{"formula": "RbPbCl3", "sg": "R3m", "xc": "r2SCAN+rVV10", "density [g/cm³]": 3.71, "energy above competing phases [meV/atom]": 85, "cohesive energy [eV/atom]": 3.31}
{"formula": "NiHf2GeTe5", "sg": "R3m, rhombohedral", "xc": "r2SCAN+rVV10", "density [g/cm³]": 7.34, "energy above competing phases [meV/atom]": 52, "cohesive energy [eV/atom]": 4.55, "states at Fermi level [per eV per atom]": 0.13}
{"formula": "Ga2TiS5 (gallium titanium sulfide)", "sg": "Pm, monoclinic", "xc": "r2SCAN+rVV10", "density [g/cm³]": 3.51, "energy above competing phases [meV/atom]": 20, "cohesive energy [eV/atom]": 4.35, "states at Fermi level [per eV per atom]": 0.06}
{"formula": "In7Si (indium silicide)", "sg": "Im-3m, cubic", "xc": "DFT (r2SCAN)", "density [g/cm³]": 6.85, "energy above competing phases [meV/atom]": 196, "cohesive energy [eV/atom]": 2.49, "states at Fermi level [per eV per atom]": 0.50}
{"formula": "YInHfTe5 (yttrium indium hafnium telluride)", "sg": "I4mm, tetragonal", "xc": "r2SCAN+rVV10", "density [g/cm³]": 7.26, "energy above competing phases [meV/atom]": 334, "cohesive energy [eV/atom]": 3.97, "states at Fermi level [per eV per atom]": 0.42}
{"formula": "BaSnNbN3 (barium tin niobium nitride)", "sg": "Pna2_1, orthorhombic", "xc": "DFT (r2SCAN)", "density [g/cm³]": 5.53, "energy above competing phases [meV/atom]": -14, "cohesive energy [eV/atom]": 5.25}
{"formula": "Zr4TaB2 (zirconium tantalum boride)", "sg": "Pmmn, orthorhombic", "xc": "DFT (r2SCAN)", "density [g/cm³]": 7.88, "energy above competing phases [meV/atom]": 62, "cohesive energy [eV/atom]": 6.58, "states at Fermi level [per eV per atom]": 0.70}
{"formula": "La2FeTe4 (lanthanum iron telluride)", "sg": "Pbam, orthorhombic", "xc": "r2SCAN+rVV10", "density [g/cm³]": 6.21, "energy above competing phases [meV/atom]": 190, "cohesive energy [eV/atom]": 4.56}